At the HSE06 level, W at the Hf position neighboring an O vacancy in ordered Hf0.5Zr0.5O2 [Pc] (polar orthorhombic phase, Hf and Zr in alternate (001) planes, charge +1, spin 1/2, on the O site with 2 Hf and 2 Zr at a mean 2.19 Å, about C1 symmetry, nucleus: O with 1 W at 2.03 Å, 1 Zr at 2.11 Å and 1 Hf at 2.12 Å, 2.03 Å from the atom with the most spin) shows a principal ¹⁷O hyperfine value (smallest in size) of -2.42 MHz, a principal ¹⁷O hyperfine value (middle in size) of 6.18 MHz, a principal ¹⁷O hyperfine value (largest in size) of 7.50 MHz and a core-polarization part of the isotropic ¹⁷O hyperfine coupling of -0.29 MHz.
According to HSE06, Mg at the Hf position neighboring the Cu interstitial in baddeleyite-type hafnium oxide (charge 0, spin 1/2, about C1 symmetry, nucleus: O with 1 Cu at 1.90 Å, 2 Hf at 2.08 to 2.16 Å and 1 Mg at 2.27 Å, 1.9 Å from the atom with the most spin) has a principal ¹⁷O hyperfine value (smallest in size) of -18.8 MHz, a principal ¹⁷O hyperfine value (middle in size) of -18.9 MHz, a principal ¹⁷O hyperfine value (largest in size) of -67.1 MHz and a core-polarization part of the isotropic ¹⁷O hyperfine coupling of 12.7 MHz.
According to HSE06, Fe on Ga's site next to Mg on Ga's site in β-Ga2O3 [C2/m] (charge +1, spin 3/2, on the Ga site with 6 O at a mean 2.00 Å and the Ga site with 6 O at a mean 2.00 Å, about C1 symmetry, nucleus: O with 1 Fe at 1.75 Å, 1 Ga at 1.92 Å and 1 Mg at 2.17 Å, 1.75 Å from the atom with the most spin) (remark: the ground state is unsure) has a principal ¹⁷O hyperfine value (smallest in size) of 9.64 MHz, a principal ¹⁷O hyperfine value (middle in size) of -13.6 MHz, a principal ¹⁷O hyperfine value (largest in size) of -28.6 MHz and a core-polarization part of the isotropic ¹⁷O hyperfine coupling of 7.18 MHz.
At the HSE06 level, F at the O position neighboring the H interstitial in alpha-quartz germanium dioxide (charge +1, spin 1/2, about C1 symmetry, nucleus: O with 2 Ge at 1.77 to 1.78 Å, 2.42 Å from the atom with the most spin) (remark: this charge is never the stable one) shows a principal ¹⁷O hyperfine value (smallest in size) of -151 MHz, a principal ¹⁷O hyperfine value (middle in size) of -151 MHz, a principal ¹⁷O hyperfine value (largest in size) of -193 MHz and a core-polarization part of the isotropic ¹⁷O hyperfine coupling of 8.61 MHz.
According to HSE06, C at the O position neighboring Zn at the Al position in α-alumina [R-3c] (charge -1, spin 1, about C1 symmetry, nucleus: O with 3 Al at 1.82 to 1.93 Å and 1 Zn at 1.96 Å, 2.88 Å from the atom with the most spin) has a principal ¹⁷O hyperfine value (smallest in size) of -11.3 MHz, a principal ¹⁷O hyperfine value (middle in size) of -11.6 MHz, a principal ¹⁷O hyperfine value (largest in size) of -20.3 MHz and a core-polarization part of the isotropic ¹⁷O hyperfine coupling of 2.14 MHz.
At the HSE06 level, Mn at the Mg position in B1 magnesium oxide (charge 0, spin 5/2, about Oh symmetry, nucleus: O with 5 Mg at 2.06 to 2.11 Å and 1 Mn at 2.16 Å, 2.16 Å from the atom with the most spin, mean of 6 alike) shows a principal ¹⁷O hyperfine value (smallest in size) of -7.13 MHz, a principal ¹⁷O hyperfine value (middle in size) of -7.13 MHz, a principal ¹⁷O hyperfine value (largest in size) of -10.6 MHz and a core-polarization part of the isotropic ¹⁷O hyperfine coupling of 1.16 MHz.
At the HSE06 level, S at the O position neighboring Sn at the Si position in alpha-quartz silica [P3221] (charge -1, spin 1/2, about C1 symmetry, nucleus: O with 1 Si at 1.59 Å and 1 Sn at 2.01 Å, 2.01 Å from the atom with the most spin) shows a principal ¹⁷O hyperfine value (smallest in size) of -86.0 MHz, a principal ¹⁷O hyperfine value (middle in size) of -86.3 MHz, a principal ¹⁷O hyperfine value (largest in size) of -160 MHz and a core-polarization part of the isotropic ¹⁷O hyperfine coupling of 19.2 MHz.
According to HSE06, Ge at the Y position neighboring an O self-interstitial in bixbyite yttrium oxide (charge +2, spin 1/2, on the Y site with 6 O at a mean 2.28 Å, about C1 symmetry, nucleus: O with 1 O at 1.44 Å, 1 Ge at 1.92 Å and 2 Y at 2.54 to 2.68 Å, part of the defect, 2.58 Å from the atom with the most spin) has a principal ¹⁷O hyperfine value (smallest in size) of -2.90 MHz, a principal ¹⁷O hyperfine value (middle in size) of -3.26 MHz, a principal ¹⁷O hyperfine value (largest in size) of -41.3 MHz and a core-polarization part of the isotropic ¹⁷O hyperfine coupling of 10.9 MHz.